HSE06 gives the P-La pair (P_{Si}–La_{Hf}) in hafnon (hafnium silicate) (charge +1, spin 1/2, about C2v symmetry, nucleus: Si with 4 O at 1.61 to 1.62 Å, 1.62 Å from the atom with the most spin) (remark: the isotropic part lacks core polarization) a Si-29 contact hyperfine constant of 14.5 MHz and a ²⁹Si anisotropic hyperfine parameter b (with A∥ = a + 2b) of -0.14 MHz.
r²SCAN on HSE06 geometries predicts that the Se-Se pair (Se_{Si}–Se_{Si}) in silicon-I (charge +1, spin 1/2, about D3d symmetry, nucleus: Si with 4 Si at 2.35 to 2.37 Å, 3.74 Å from the atom with the most spin, mean of 12 alike) (remark: probably depends on the cell's size; sensitive to the k-mesh; the isotropic part lacks core polarization) has a Si-29 contact hyperfine constant of -11.8 MHz and a ²⁹Si anisotropic hyperfine parameter b (with A∥ = a + 2b) of -0.55 MHz.
DD-PBE0 on HSE06 geometries predicts that B on Si's site next to a vacancy of Si in 3C-SiC (F-43m) (3C polytype, charge -1, spin 1, about Cs symmetry, nucleus: Si with 4 C at 1.84 to 1.90 Å, 1.84 Å from the atom with the most spin) (remark: the ground state is unsure; may be spin-contaminated; the isotropic part lacks core polarization) has a Si-29 contact hyperfine constant of 13.6 MHz and a ²⁹Si anisotropic hyperfine parameter b (with A∥ = a + 2b) of 0.18 MHz.
DD-PBE0 on HSE06 geometries predicts that Y replacing Zr in zircon-type ZrSiO4 (charge 0, spin 1/2, about C1 symmetry, nucleus: Si with 4 O at 1.60 to 1.66 Å, 1.66 Å from the atom with the most spin) (remark: the defect's images may have set the spin's place; the isotropic part lacks core polarization) has a Si-29 contact hyperfine constant of 23.7 MHz and a ²⁹Si anisotropic hyperfine parameter b (with A∥ = a + 2b) of -0.86 MHz.